First-principles data

Formula  Space group  System  Method  Remark  Result  measured
VNbCN  P3m1  neutral H interstitial, under -1.5% of biaxial strain in the (0001) plane, 36-atom cell  rVV10  -  density of states within about 0.4 eV of the Fermi level 0.447 states/eV per atom  -
rhombohedral Ga2InO6Sc  R3  -  WC  -  theoretical band gap 2.60 eV  -
Zn2NCl  R3m  sheet, 3 layers  revTPSS  doubtful: the k-mesh, or the interpolation on it, may be too coarse  work function 3.37 eV  -
ZnGeCSe  I212121  neutral Cu interstitial, 32-atom cell  DFT (PBEsol)  -  largest shift of a host atom 0.131 Å  -
cubic GeN8Sn5  F-43m  neutral point defect Ge_Sn (4-fold site), 28-atom supercell  HSE06@PBE  -  theoretical widest gap near the Fermi level 1.416 eV; theoretical gap between filled and empty levels 1.416 eV  -
Pt2Mo-type Ni2V  Immm  (100) surface plane, t_film = 5.1 Å  DFT-LDA  -  density of states within about 0.2 eV of the Fermi level 1.600 states/eV per atom  -
low cristobalite (silica)  -  (100) surface plane, t_film = 7.5 Å  r2SCAN meta-GGA  -  ionization potential 8.26 eV  SiO2 (amorphous): ionisation energy = 9.4 eV
WC-type niobium nitride  -  (11-20) surface plane, t_film = 10.2 Å  PW91  -  density of states within about 0.2 eV of the Fermi level 0.442 states/eV per atom  -
beta-Sn  I41/amd  (101) surface, 5.7 Å film  DFT (PBE)  -  work function 3.88 eV  Sn (β (white tin), I41/amd): work function = 4.3 eV (photoelectric)
orthorhombic Pd3Rb2Se4  Fddd  (010) surface plane, t_film = 11.1 Å  DFT (PBEsol)  -  work function 4.20 eV  -
orthorhombic indium (In)  Cmce  (001) surface plane, t_film = 10.1 Å  PBE+D3(BJ)  doubtful  density of states within about 0.2 eV of the Fermi level 0.474 states/eV per atom  -
hexagonal BGaS2  P-6m2  point defect C_B, doped with 25% carbon, biaxially strained by -1.2% in the ordered crystal's own (0001) plane  DFT (PBE)  doubtful: a missing or small moment may come from starting with too little spin, or none  theoretical gap between filled and empty levels 0.000 eV  -
monoclinic Fe3Ni2  C2/m  (100) surface plane, t_film = 17.0 Å  DFT (PBEsol)  -  density of states within about 0.2 eV of the Fermi level 1.096 states/eV per atom; spin polarisation near the Fermi level -50.76 %; largest spin moment on one atom 2.617 μB  -
hexagonal Ga3Nb2Zr3  P63/mcm  point defect Sn_Ga, on 1 of 12 sublattice sites  r2SCAN+rVV10  -  density of states within about 0.4 eV of the Fermi level 0.531 states/eV per atom  -
MnCo  P-6m2  -  MEAM (force field)  -  volume 11.5 Å³ per atom  -
monoclinic Na4S5Se  Cm  -  vdW-DF-cx  -  volume 21.3 Å³ per atom  -
Ba2SnPbO6  I4/m  -  r2SCAN meta-GGA  -  formation energy -2.18 eV per atom  -
hexagonal Mn3Pt  P63/mmc  (0001) surface plane, t_film = 7.9 Å  MACE-MPA-0 (machine-learned potential)  -  surface energy 1.64 J/m²  -
titanium nitride (TiN)  -  film, in (110) orientation,, about 9 Å thick, with hafnium in place of the outermost titanium  DFT (PBE)  -  work function 3.74 eV  -
BeZnO2  I-42d  (110) surface, 6.1 Å film  MACE-MPA-0 (machine-learned potential)  -  surface energy 1.17 J/m²  -
orthorhombic tin monoxide (SnO)  Pmn21  nanosheet, layer count 1  SCAN  -  hole mass (harmonic mean over directions) 0.990 m_e  -
GeSiO4  P21/c  (010) surface, 6.6 Å film  r2SCAN+D3(BJ)-ATM  -  surface energy 1.40 J/m²  -
orthorhombic Ag2CoCu  Ama2  -  DFT (PBEsol)  -  net magnetic moment 0.35 μB per atom  -
tetragonal Ge2LaPd2  I4/mmm  neutral point defect V_Pd, 25-site supercell, all Δμ = 0 relative to the elemental phases  r2SCAN meta-GGA  -  formation energy 1.45 eV  -
rhombohedral InN2Sc  R-3m  -  mBJ  -  theoretical widest gap near the Fermi level 2.797 eV; theoretical gap between filled and empty levels 2.797 eV  -
Ga3AlP3As  R3m  (11-20) surface, 3.9 Å film  DFT (PBEsol)  -  surface energy 0.68 J/m²  -
rhombohedral AlBiO3  R-3  (11-20) surface plane, t_film = 5.0 Å  PBE+D3(BJ)  -  theoretical smallest direct gap 2.698 eV  -
chalcopyrite cadmium tin phosphide  -  (110) surface plane, t_film = 8.3 Å  r2SCAN meta-GGA  -  surface energy 0.70 J/m²  -
orthorhombic O2SZn3  Imm2  -  PBE+D3(BJ)  -  volume 14.3 Å³ per atom  -
tetragonal As3Ga2In  I-4m2  (100) surface plane, t_film = 4.2 Å  r2SCAN meta-GGA  -  electron affinity 3.80 eV  -
rhombohedral tungsten ditelluride (WTe2)  R3m  nanosheet, 4 monolayers  rVV10  doubtful  ionization potential 4.84 eV  -
monoclinic Mg3Se4Te2Zn3  Cm  -  revPBE  doubtful: it includes the strain energy of another functional's geometry  energy of mixing from MgZnTe2 and MgZnSe2 in the P3m1 structure 9.077 meV/atom  -